Computed values

compound  symmetry  method  result
Be2Fe2GeSiO8  R3  r²SCAN+U  ρ 3.82 g/cc; formation energy with respect to competing phases 47 meV atom⁻¹
rhodium monotelluride  P4/nmm  r²SCAN, from the optical spectrum  free-carrier plasma frequency ωp 4.24 eV